First-principles data

At the B3PW91 level, In1 Li1 Mg2 Se4 in Ama2, No. 40 shows a computed band-gap energy of 2.55 eV.
According to r²SCAN+rVV10, La1 Ni1 Sb1 in P6_3/mmc, No. 194 has a computed band-gap energy of 0.00 eV.
According to DFT-HSE06, a (0001)-oriented Au2 Ga2 Sn1 surface in P6_3/mmc, No. 194 (6.4 Å slab) has a computed band-gap energy of 0.00 eV.
At the DFT-HSE06 level, Sr2Bi2O5 in Pnma shows a computed band-gap energy of 3.22 eV.
At the r²SCAN+SOC level, CaZr5N6 in C2/m shows a computed band-gap energy of 0.00 eV.
At the DFT-HSE06 level, MnFe5Ni4 in Pmmm shows a computed band-gap energy of 0.00 eV.
At the HSE03 level, Ca8 In1 Mg2 in Imm2, No. 44 shows a computed band-gap energy of 0.00 eV.
According to HISS+SOC, Ga1 O3 Sc1 in P6_3/mmc, No. 194 has a computed band-gap energy of 5.73 eV.
At the MVS level, a free-standing 2D crystal of H2 Li1 N1 in C2/c, No. 15 (layer count 1) shows a computed band-gap energy of 3.91 eV.
According to optPBE-vdW, Cu3 Mg1 Ni3 Sc5 in Imm2, No. 44 has a computed band-gap energy of 0.00 eV.
According to B3LYP, Br2 I2 K2 Pt1 in Cmmm, No. 65 has a computed band-gap energy of 2.51 eV.
According to DFT-HSE06, a (100)-oriented Be1 Se2 Zn1 surface in Pmn2_1, No. 31 (9.5 Å slab) has a computed band-gap energy of 3.32 eV.